First-principles data

We ran optB88-vdW on ReSTe [F-43m, #216] (remark: doubtful: the gap is so narrow that the bands may be crossed or inverted) and found that its calculated smallest direct gap is 0.725 eV.
When BaGaGeH [P3m1, #156] is calculated with DFT-HSE06, the calculated band gap is 0.94 eV.
When HfZr3N4 [P-3m1, #164] (at 8 gigapascals) is calculated with MACE-MPA-0 (machine-learned potential), the volume is 11.7 Å³ per atom.
We ran PET-OMat-S (machine-learned potential) on In2PAs [P-4m2, #115] (biaxially strained by +0.75% in the (001) plane) (remark: without LO-TO splitting) and found that its top optical phonon is 278 cm⁻¹.